DFT results

Calculations on the gas-phase ligand exchange Ni(CH2CHCH2)Cp + Ga(CH3)3 → Ni(CH3)Cp + Ga(CH2CHCH2)(CH3)2 with ωB97X-D3(BJ) yield a new Ni–C bond length in the first product of 1.95 angstrom, a Mayer bond index for the Ni-C bond formed in the first product of 1.05, a Hirshfeld charge of Ni in the first product of 0.28 e, a length of the newly formed Ga–C bond in the second product of 1.99 angstrom, a Mayer bond order of the new Ga-C bond in the second product of 1.19 and a Hirshfeld charge of the gallium atom in the second product of 0.48 e.